Formula; Symmetry; Functional; Result
HfMo2N2; Immm; PET-OMAD-S (machine-learned potential); enthalpy of formation -0.81 eV/atom
Al3VO7; R3m; PBEsol; hole effective mass (harmonic mean over directions) 2.008 m_e